First-principles data

[r²SCAN+rVV10 and r²SCAN] MgGa₂SnAs₄ (magnesium gallium tin arsenide) (I4̄2m, #121) (remark: signs depend on the cell's orientation): piezoelectric strain coefficient d14 = -0.7 pC/N, piezoelectric strain coefficient d36 = -2.6 pC/N
[r2SCAN] MgZn3S4 (I-42m) (remark: signs depend on the cell's orientation): piezoelectric strain coefficient d14 = -4.3 pC/N, piezoelectric strain coefficient d36 = -4.2 pC/N
[r²SCAN+rVV10 and r²SCAN] Bi₂OSe₂ (Cmc2₁, #36) (remark: signs depend on the cell's orientation): piezoelectric strain coefficient d15 = -43.5 pC/N, piezoelectric strain coefficient d24 = -9.2 pC/N, piezoelectric strain coefficient d31 = -5.2 pC/N, piezoelectric strain coefficient d32 = 29.3 pC/N, piezoelectric strain coefficient d33 = -42.7 pC/N
[r²SCAN+U and PBEsol+U] NiGa₂O₄ (nickel gallium oxide) (P4₁22, #91) (remark: signs depend on the cell's orientation): piezoelectric strain coefficient d14 = 0.0 pC/N